DFT results

According to DFT-r2SCAN, HgCuAgSiSe4 (102) in I-4 has a surface energy γ of 0.34 J/m^2.

At the DFT-r2SCAN level, Cr2FeSe4 in C2/m (remark: without scattering by spins) shows a lattice thermal conductivity κ_a at 300 K from r2SCAN BTE calculations of 2.66 W/m-K, a component of the lattice thermal conductivity tensor along b at 300 K (DFT-r2SCAN, BTE) of 3.63 W/m-K, a κ_ph ∥ c (300 K, BTE, r2SCAN) of 3.06 W/m-K, an average LTC at 300 K excluding isotope scattering, from r2SCAN Boltzmann transport calculations of 3.04 W/m-K and a r2SCAN-BTE phonon thermal conductivity at 300 K, maximised over all directions of 3.63 W/m-K.

According to an optimally tuned hybrid (PBE-based), N3H in Cc has a calculated direct–fundamental bandgap difference (optimally tuned hybrid functional) of 0.03 eV, a tuned short-range Fock exchange fraction α of 42.9 % and a spread Ω of the Wannier function used in the optimal tuning of 2.18 Å².

At the a calculation of effective masses (r2SCAN on HSE06's structure, without spin-orbit coupling) level, Tl4SiS4 in Cc shows a conduction-band density of states effective mass of 1.67 mₑ, a hole density-of-states effective mass of 1.19 mₑ, an average hole effective mass of 1.15 mₑ, a smallest vertical gap to the next band up among states near the conduction band edge of 0.00 eV, an effective electron mass m_n* in the direction of lowest mass of 0.75 mₑ and an effective electron mass m_n* in the direction of largest mass of 1.50 mₑ.